According to r²SCAN+rVV10, La2Pd2S5 (C2/m) has an E_f of -1.55 eV/atom.
At the DFT-r2SCAN level, Re3CN (R3m) shows an E_f of 0.06 eV/atom.
According to DFT-r2SCAN, NbCo (Pm-3m) has an E_f of -0.13 eV/atom.
At the DFT-r2SCAN level, BaHf2O5 (C2/m) shows an E_f of -3.67 eV/atom.